DFT (r2SCAN) run on NaTlTiF6 (space group #149) finished: enthalpy of formation = -3.21 eV per atom
r2SCAN+rVV10 run on LaYAsS (space group #160) finished: enthalpy of formation = -2.13 eV per atom
r2SCAN+U run on CaLaMo2O8 (space group #82) finished: enthalpy of formation = -2.74 eV per atom
DFT (r2SCAN) run on K2Al2Si3O10 (space group #43) finished: enthalpy of formation = -3.01 eV per atom
DFT (r2SCAN) run on SrDy2CuO5 (space group #62) finished: enthalpy of formation = -3.01 eV per atom
DFT (r2SCAN) run on SrRuPdAs2 (space group I-4m2) finished: enthalpy of formation = -0.72 eV per atom
DFT (r2SCAN) run on Sc3Fe7Co2 (space group #166) finished: enthalpy of formation = -0.14 eV per atom
DFT (r2SCAN) run on RaZr(AsO4)2 (space group #12) finished: enthalpy of formation = -2.38 eV per atom
DFT (r2SCAN) run on Ba2ZrRuO6 (space group #225) finished: enthalpy of formation = -2.83 eV per atom
r2SCAN+rVV10 run on C13H13N5O (space group P-1) finished: enthalpy of formation = -0.09 eV per atom
DFT (r2SCAN) run on MgAg5Ga6 (space group C2/m) finished: enthalpy of formation = 0.01 eV per atom
DFT (r2SCAN) run on Sc4MgRh2 (space group #166) finished: enthalpy of formation = -0.56 eV per atom
DFT (r2SCAN) run on Y5Zn2Al (space group #140) finished: enthalpy of formation = -0.30 eV per atom
DFT (r2SCAN) run on calcium hafnate (space group #140) finished: enthalpy of formation = -3.59 eV per atom; vs experimental value: CaHfO3 (Pnma): formation enthalpy = -433 kcal/mol (298 K)
r2SCAN+U+rVV10 run on KCdCrCl6 (space group #163) finished: enthalpy of formation = -1.58 eV per atom
DFT (r2SCAN) run on AgZn4Al5 (space group #12) finished: enthalpy of formation = 0.05 eV per atom
r2SCAN+rVV10 run on AgGe5Te6 (space group #12) finished: enthalpy of formation = -0.03 eV per atom
DFT (r2SCAN) run on Sr2PtAg2 (space group #63) finished: enthalpy of formation = -0.49 eV per atom
DFT (r2SCAN) run on YCr2Al20 (space group Fd-3m) finished: enthalpy of formation = -0.14 eV per atom
DFT (r2SCAN) run on V5Pd4Pt (space group P4/mmm) finished: enthalpy of formation = -0.30 eV per atom
DFT (r2SCAN) run on ScFeZn4 (space group #216) finished: enthalpy of formation = -0.16 eV per atom
DFT (r2SCAN) run on Sc2Se3 (space group P-1) finished: enthalpy of formation = -1.96 eV per atom
DFT (r2SCAN) run on Nb6RhSn (space group #200) finished: enthalpy of formation = -0.22 eV per atom
DFT (r2SCAN) run on Mg3PtIn (space group #59) finished: enthalpy of formation = -0.48 eV per atom
DFT (r2SCAN) run on Ca8PdAu2 (space group #8) finished: enthalpy of formation = -0.44 eV per atom
DFT (r2SCAN) run on ordered Ba0.5Sr0.5Ag5 (space group #47) finished: enthalpy of formation = -0.17 eV per atom
r2SCAN+rVV10 run on C4H6N6O6 (space group P-1) finished: enthalpy of formation = -0.28 eV per atom
r2SCAN+rVV10 run on BiPt4Te8 (space group R-3m) finished: enthalpy of formation = -0.28 eV per atom
DFT (r2SCAN) run on YPu5P6 (space group #12) finished: enthalpy of formation = -1.58 eV per atom
r2SCAN+U+rVV10 run on CrHP2O7·7H2O (space group P-1) finished: enthalpy of formation = -1.50 eV per atom
DFT (r2SCAN) run on Mg7Cu (space group P-6m2) finished: enthalpy of formation = 0.04 eV per atom
DFT (r2SCAN) run on CaMg2MnS4 (space group #139) finished: enthalpy of formation = -1.67 eV per atom